First-principles data

aqueous [Fe(H2O)6]³⁺, octahedral, sextet / ωB97M-V/SMD//B3LYP-D4 with no outer waters / IAO charge on Fe: 2.03 e / IAO group charge averaged over the water ligands: 0.16 e / maximum hydrogen IAO charge: 0.460 e / spin population on Fe: 4.42